Simulation summary

Calculations on the gas-phase reaction SnMe3(SiH3) → SnMe2(SiH3) + Me with PBE0-D3(BJ) yield a bond dissociation enthalpy at 298 K of 276.2 kJ/mol and a reaction entropy at 298 K and 1 bar of 165 J/(mol K).
With ωB97M-V//PBE0-D3(BJ), we obtain for the gas-phase reaction GeH3(NEtMe) → GeH2(NEtMe) + H a bond dissociation enthalpy at 298 K of 328.5 kJ/mol, a Gibbs energy of reaction at 298 K and 1 bar of 294 kJ/mol, a Gibbs energy of reaction at 500 K and 1 bar of 269 kJ/mol and a Gibbs energy of reaction at 700 K and 1 bar of 244 kJ/mol.